| Crystal | Symmetry | Theory | Surface formation energy [J m-2] |
|---|---|---|---|
| Au5Mn(021) surface | Pmmn | r2SCAN meta-GGA | 1.1 |